Calculated properties

| crystal | space group | case | theory | remark | direction-averaged surface stress (tensile positive) [N/m] |
|---|---|---|---|---|---|
| CuSnSbS4 (101) | Imma, no. 74 | terminated by a half-occupied layer of Sb, with Cu beneath | r2SCAN | - | 0.5 |
| NaErSe2 | R-3m | (10-11) surface, ending in half a plane of Na over Se | r2SCAN | 4f levels left out | 0.2 |
| Sr13Al6Si8O (010) | C2/m, no. 12 | Sr13Al6Si8O-terminated, with Sr13Al6Si8O beneath | r2SCAN | - | 0.5 |
| Y5Ni2Bi (101) | I4/mcm, no. 140 | terminated by a half-occupied layer of Y, with Y and Ni beneath | r2SCAN | - | 0.6 |
| Nd2(C2O4)3·6H2O (01-1) | P-1, no. 2 | terminated by a half-occupied layer of C2H4, with O beneath | r2SCAN+rVV10 | 4f levels left out | 0.7 |
| indium(I) fluoride (100) | P4/nmm, no. 129 | InF-terminated, with InF beneath | r2SCAN+rVV10 | - | 0.2 |
| Sb3Se4 (10-11) | R-3m, no. 166 | Sb-terminated, with Se, Se, Sb and Se beneath | r2SCAN+rVV10 | - | 1.0 |
| CePdAs (10-10) | P63/mmc, no. 194 | PdAs-terminated, with 2 Ce beneath | r2SCAN | - | 1.3 |
| SrSbF5 (100) | Pbcm, no. 57 | terminated by 2 F, with Sb beneath | r2SCAN | - | 0.7 |
| Pb6CdTeO10 (110) | C2221, no. 20 | Pb-terminated, with a half-occupied layer of Pb2O2 and O beneath | r2SCAN | - | 0.1 |
| CaPtGa2 (001) | Cmcm, no. 63 | Ga-terminated, with CaPt beneath | r2SCAN | - | 0.6 |
| Ta5Mn (001) | P4/mmm, no. 123 | terminated by a half-occupied layer of Mn, with Ta beneath | r2SCAN | - | 0.3 |
| LaAsS3 | Pna21 | (100) surface, ending in S over S | r2SCAN | - | 0.2 |
| Mg2ZnTe3 (010) | Cc, no. 9 | MgZnTe2-terminated, with MgTe beneath | r2SCAN+rVV10 | - | 0.2 |
| HfNiPtCu (112) | I-4m2, no. 119 | HfNiPtCu-terminated, with HfNiPtCu beneath | r2SCAN | - | 3.1 |
| FeCuSb | P4/nmm | (100) surface, ending in half a plane of FeCuSb over FeCuSb | r2SCAN | - | -0.1 |
| LaCoAsN | P4/nmm | (101) surface, ending in La over Co | r2SCAN | - | -1.0 |
| Nb2C | Pbcn | (001) surface, ending in Nb over C | r2SCAN | - | 2.3 |
| Ba2PdPtIn4 (100) | Amm2, no. 38 | terminated by a half-occupied layer of BaPd, with In beneath | r2SCAN | - | 0.7 |
| Zr5Pb3O (11-22) | P63/mcm, no. 193 | Zr2Pb-terminated, with 2 Pb beneath | r2SCAN | - | 1.7 |
| LaPt (001) | Cmcm, no. 63 | LaPt-terminated, with LaPt beneath | r2SCAN | - | 1.3 |
| RuPdAl2 (001) | P4/mmm, no. 123 | terminated by a half-occupied layer of Pd, with Al beneath | r2SCAN | - | 1.4 |
| AgInTeSe (11-20) | R3m, no. 160 | AgInTeSe-terminated, with AgInTeSe beneath | r2SCAN+rVV10 | - | 0.8 |
| HfTi6Sn4 (10-11) | R-3m, no. 166 | terminated by a half-occupied layer of Hf, with TiSn beneath | r2SCAN | - | 0.3 |